DFT results

Crystal; Space group; System; Functional; Remark; Result
Ti3Ba2O8; C2/m; As atom occupying a Ti lattice site; the study of a defect in HSE06 (with r2SCAN's lattice and size correction); -; "HSE06 donor charge transition level below the conduction band minimum 1.46 eV; HSE06 defect acceptor level above the VBM 2.88 eV; HSE06-calculated depth ΔE of the deepest defect level from the closer of Ec and Ev 1.46 eV"
Ga2Mg2SeS4; P-3m1; Ge atom occupying a Ga lattice site; the study of a defect in HSE06 (on r2SCAN+rVV10's structures); -; "HSE06 donor charge transition level below the conduction band minimum 0.71 eV; HSE06 defect acceptor level above the VBM 0.67 eV; HSE06-calculated depth ΔE of the deepest defect level from the closer of Ec and Ev 0.67 eV"
TiCaGeO5; C2/c; Sb atom occupying a Ge lattice site; the study of a defect in HSE06 (with r2SCAN's lattice and size correction); -; "HSE06 donor charge transition level below the conduction band minimum 1.07 eV; HSE06 defect acceptor level above the VBM 3.45 eV; HSE06-calculated depth ΔE of the deepest defect level from the closer of Ec and Ev 1.07 eV"
skippenite (Bi2TeSe2); R-3m; Cl on Se's site; a hydrogen-like model (on r2SCAN+rVV10's band mass); a hydrogen-like estimate; "HSE06 donor charge transition level below the conduction band minimum 0.00 eV; HSE06-calculated depth ΔE of the deepest defect level from the closer of Ec and Ev 0.00 eV"
DyTiSbO6; P312; Al on Ti's site; the study of a defect in HSE06 (with r2SCAN's lattice and size correction); 4f levels left out; "HSE06 donor charge transition level below the conduction band minimum 4.02 eV; HSE06 defect acceptor level above the VBM 0.91 eV; HSE06-calculated depth ΔE of the deepest defect level from the closer of Ec and Ev 0.91 eV"
BeZnTe2; P-4m2; B atom occupying a Zn lattice site; the study of a defect in HSE06 (with r2SCAN+rVV10's lattice and size correction); -; "HSE06 donor charge transition level below the conduction band minimum 0.61 eV; HSE06 defect acceptor level above the VBM 1.90 eV; HSE06-calculated depth ΔE of the deepest defect level from the closer of Ec and Ev 0.61 eV"
Mg2Si2As3P; C2; Rh atom occupying a Si lattice site; the study of a defect in HSE06 (with r2SCAN's lattice and size correction); -; "HSE06 donor charge transition level below the conduction band minimum 1.18 eV; HSE06 defect acceptor level above the VBM 1.13 eV; HSE06-calculated depth ΔE of the deepest defect level from the closer of Ec and Ev 0.70 eV"
Bi10Ca2O17; P1; Ti atom occupying a Bi lattice site; the study of a defect in HSE06 (with r2SCAN+rVV10's lattice and size correction); -; "HSE06 donor charge transition level below the conduction band minimum 1.08 eV; HSE06 defect acceptor level above the VBM 2.53 eV; HSE06-calculated depth ΔE of the deepest defect level from the closer of Ec and Ev 1.08 eV"